Computed values

Task: estimate the PET-OMat-S (machine-learned potential) result for yttrium iron carbide (Y$_{2}$Fe$_{17}$C$_{3}$) [#166].
Answer: formation energy per atom -0.10 eV per atom